According to r2SCAN+U, MnO (manganese(II) oxide) (P321) has a net spin moment of 0.00 μ_B/atom.
According to DFT-PBE, La2HfO5 (C2/c) has a net spin moment of 0.00 μ_B/atom.